Computed values

When an O atom (bonded to 1 In and 2 Ga; 3.79 Å from the defect) at interstitial H (charge +1; as a hydroxyl; nearest metals Ga at 2.4 Å, Ga at 2.6 Å, Zn at 2.6 Å, Zn at 2.9 Å and Ga at 3.0 Å) in low-density amorphous InGaZnO4 (5.53 g/cm³) is calculated with LAK on r2SCAN geometries (remark: such values missed their lab check; a learned potential made the glass), the ¹⁷O C_Q is 4.77 MHz.
When an O atom (bonded to 3 Ga; 2.82 Å from the defect) (the lower in coupling of 2 such) at an O vacancy (charge 0; the missing O was bonded to 3 Ga; nearest metals Ga at 1.4 Å, Ga at 1.6 Å, Ga at 2.1 Å, Ga at 3.0 Å and Ga at 3.4 Å) in amorphous Ga2O3 is calculated with r2SCAN (remark: such values missed their lab check; a learned potential made the glass), the ¹⁷O C_Q is 5.78 MHz and the EFG asymmetry parameter η is 0.76.
We ran r2SCAN on an O atom (bonded to 2 In and 1 Ga; 3.46 Å from the defect) at an O vacancy (charge +2; the missing O was bonded to 4 In; nearest metals In at 2.0 Å, In at 2.2 Å, In at 2.5 Å, Ga at 3.2 Å and In at 3.5 Å) in amorphous In-Ga-O with In:Ga = 1:2 (remark: such values missed their lab check; a learned potential made the glass; includes a lasting rearrangement of the glass; the sign means little, as η is near 1) and found that its ¹⁷O C_Q is 6.20 MHz and its EFG asymmetry parameter η is 0.92.